Computed values

r2SCAN+U predicts that K<sub>2</sub>Ni<sub>2</sub>Mo<sub>3</sub>O<sub>12</sub> [P2<sub>1</sub>/c] has an electron effective mass along a of 2.6 m0.

r2SCAN+rVV10 predicts that C<sub>6</sub>H<sub>10</sub>NO<sub>5</sub>P [P-1] has an electron effective mass m<sub>e</sub>* (12° off the b-axis) of 2.5 m0, a m<sub>e</sub>* (14° from a*) of 6.7 m0 and an electron effective mass at 8° from c* of 18 m0.

r2SCAN+rVV10 predicts that C<sub>10</sub>H<sub>5</sub>Ag<sub>2</sub>N<sub>3</sub>O<sub>4</sub> [Cc] has an electron effective mass along a direction 21° from [101] of 1.7 m0, a m<sub>e</sub>* along b of 2.5 m0 and an electron effective mass along a direction 17° from [10−1] of 14 m0.

r2SCAN+rVV10 gives Br2CdI2Pb [C2/m, No. 12] a m<sub>e</sub>* along b of 0.45 m0, an electron effective mass at 18° from c* of 0.46 m0 and an electron effective mass at 18° from the a axis of 0.95 m0.